Calculated properties

| Crystal | System | Functional | Remark | Result |
|---|---|---|---|---|
| hexagonal WN(0001) on top of hexagonal C(0001) | - | r2SCAN+rVV10 | - | work of interfacial separation 0.62 J m⁻²; minimum interfacial distance 3.09 Å; ΔΦ (WN relative to C) 2.86 eV |
| amorphous Mg0.6Ti0.4O1.4 on 4H-SiC | - | r2SCAN with hybrid band edges | a learned potential made the glass | hole injection barrier 2.552 eV |
| rhombohedral CaSnF6(11-20) grown on cubic PbS(100) | - | r2SCAN+rVV10 with HSE06 band edges | - | Ev(CaSnF6) - Ev(PbS) -7.21 eV |
| tetragonal InGaP2(001) [zincblende (100)] grown on hexagonal ZnS(10-10) [4H polytype] | - | r2SCAN+rVV10 with HSE06 band edges | - | Ev(InGaP2) - Ev(ZnS) 0.99 eV; Ec(InGaP2) - Ec(ZnS) -0.67 eV |
| Mo3Si on Si(001), with segregated Li | - | r2SCAN with HSE06 band edges | this method failed its lab check | Ec − EF at the interface 0.51 eV; EF − Ev at the interface 0.61 eV |
| tetragonal TiSb2(112)/hexagonal BaNiO3(10-10) stack | - | r2SCAN+rVV10 with HSE06 band edges | this method failed a lab check: a barrier's change between two metals on one substrate | Ec − EF at the interface 0.79 eV; EF − Ev at the interface 2.40 eV |
| 4H SiC(11-20) on top of hexagonal AlN(11-20) | - | r2SCAN+rVV10 | - | work of interfacial separation 4.67 J m⁻²; minimum interfacial distance 1.82 Å; interfacial dipole energy 1.71 eV |
| hexagonal Cr2AlC(0001) on top of tetragonal CuBSe2(110) | - | r2SCAN+rVV10 | this method failed a lab check: work of separation | work of interfacial separation 2.79 J m⁻² |
| R-3m Bi2Se3(0001) on F-43m InP(111)B | - | r2SCAN+rVV10 with HSE06 band edges | - | Ev(Bi2Se3) - Ev(InP) 0.45 eV |
| rhombohedral RbNdSe2(0001) grown on L-Mg2NF(101) | - | r2SCAN+rVV10 with HSE06 band edges | 4f levels left out | Ev(RbNdSe2) - Ev(Mg2NF) 1.93 eV; Ec(RbNdSe2) - Ec(Mg2NF) 0.77 eV |
| cubic NbC(100) on top of tetragonal Pt2Si(112) | - | r2SCAN+rVV10 | - | work of interfacial separation 1.94 J m⁻²; minimum interfacial distance 2.01 Å; ΔΦ (NbC relative to Pt2Si) -1.64 eV |
| RuAl on ZnS(110) | - | DFT (r2SCAN) | - | interfacial energy 1.08 J m⁻² |
| WSi2(110)/Si(111) interface with Al substituted for Si | incorporated dose: 1.95x10^14 at/cm2 | hybrid DFT (HSE06) | an idealized interface; the same calculation in r2SCAN failed its lab check | electron Schottky barrier height 0.69 eV; φB,p 0.47 eV |
| tetragonal YSi2(101) on top of tetragonal Tb2O2Te(102) | - | r2SCAN+rVV10 | - | minimum interfacial distance 1.84 Å; interfacial dipole energy 0.44 eV |
| Bi in place of Ge or Si at the interface of Si on Si0.75Ge0.25(001) | 0.83×10¹⁴ per cm² | DFT (r2SCAN) | the alloy is an ordered stand-in | impurity segregation energy (interface minus bulk Si0.75Ge0.25) 0.00 eV; segregation energy from bulk Si -0.01 eV |
| Ba(110) bonded to YOF(0001) | - | r2SCAN+rVV10 with HSE06 band edges | - | Ec − EF at the interface 0.91 eV |
| tetragonal CoSn2(110) on top of tetragonal SrTiN2(001) | - | r2SCAN+rVV10 | this method failed a lab check: work of separation | work of interfacial separation 1.00 J m⁻² |
| cubic ZnS(110) on top of tetragonal CuAlS2(110), coincidence cell 3 | - | r2SCAN+rVV10 | - | work of separation (WoS) 0.30 J m⁻²; minimum distance across the interface 2.34 Å; dipole at the interface -0.36 eV |
| B3 BeTe(110) on top of tetragonal AlInP2(100) [zincblende (110)], coincidence cell 2 | - | r2SCAN+rVV10 | - | work of separation (WoS) 1.68 J m⁻²; minimum distance across the interface 2.14 Å; dipole at the interface -0.14 eV |
| MgPt on amorphous HfSiO4 | - | r2SCAN with HSE06 band edges | a learned potential made the glass; doubtful | EF − Ev at the interface 4.957 eV |
| amorphous SiO2/largely crystalline HfO2 with an oxide layer of 75% Ag and 25% Mo | - | DFT (r2SCAN) | a learned potential made the glass | Vth change -0.892 V; thickness increase 2.558 Å; relative energy per cation (crystalline oxide = 0) -0.112 eV |
| SiO2(100) (I-42d) on top of orthorhombic P2O5(100) | - | r2SCAN+rVV10 | - | work of interfacial separation 0.66 J m⁻²; minimum interfacial distance 1.66 Å; interfacial dipole energy -2.74 eV |
| In0.75Ga0.25Sb/In0.6875Al0.25Ga0.0625Sb on In0.8125Al0.1875Sb(001) | - | HSE06+SOC | a layer has next to no gap | Ec(In0.6875Al0.25Ga0.0625Sb) - Ec(In0.75Ga0.25Sb) 0.301 eV; Ev(In0.75Ga0.25Sb) - Ev(In0.6875Al0.25Ga0.0625Sb) 0.120 eV; theoretical Eg(In0.75Ga0.25Sb) 0.015 eV; theoretical Eg(In0.6875Al0.25Ga0.0625Sb) 0.436 eV |
| hexagonal BN(0001) grown on rhombohedral GeTe(11-20) | - | r2SCAN+rVV10 with HSE06 band edges | - | Ev(BN) - Ev(GeTe) -2.29 eV; Ec(BN) - Ec(GeTe) 2.52 eV |
| a-SiO2/largely crystalline HfO2 with a dipole layer of mixed oxide, 50% Dy plus 50% Ra | - | DFT (r2SCAN) | a learned potential made the glass | Vth change -0.805 V; thickness increase 3.160 Å; relative energy per cation (crystalline oxide = 0) -0.674 eV |
| fcc Cu(111) on top of zircon-type HfSiO4(100) | - | r2SCAN+rVV10 | - | minimum interfacial distance 1.98 Å; interfacial dipole energy 0.34 eV |
| rhombohedral LaAlO3(11-20) on top of cubic Bi4Si3O12(110) | - | r2SCAN+rVV10 | - | work of interfacial separation 1.27 J m⁻²; minimum interfacial distance 2.02 Å; interfacial dipole energy 0.81 eV |
| Pbcn Mo2C(010) on Pnma Ca2GeO4(100) | - | r2SCAN+rVV10 | - | minimum interfacial distance 2.14 Å; interfacial dipole energy 3.27 eV |
| crystalline Mo3Pd on amorphous HfSiO4 with 2 O/nm² between them | - | r2SCAN with HSE06 band edges | a learned potential made the glass; doubtful | EF − Ev at the interface 4.10 eV |
| tetragonal WO3(001) grown on cubic Y2Ti2O7(100) | - | r2SCAN+rVV10 with HSE06 band edges | - | Ev(WO3) - Ev(Y2Ti2O7) -1.19 eV; Ec(WO3) - Ec(Y2Ti2O7) -4.02 eV |
| TiCu2Al/3C-SiC(110) | - | r2SCAN with HSE06 band edges | this method failed its lab check | Ec − EF at the interface 0.70 eV; EF − Ev at the interface 1.52 eV |
| P63/mmc WSe2(0001) on Fm-3m Na2S(111) | - | r2SCAN+rVV10 with HSE06 band edges | - | Ev(WSe2) - Ev(Na2S) -0.16 eV; Ec(WSe2) - Ec(Na2S) -2.33 eV |